Calculated properties

## amorphous InGaZnO$_4$, Zn atom (bonded to 4 O at 1.92 to 2.12 Å), melt-quench model no. 4, without defects
r2SCAN with semicore states results
remark: such values missed their lab check; a learned potential made the glass
quadrupole coupling C_Q of ⁶⁷Zn: 27.9 MHz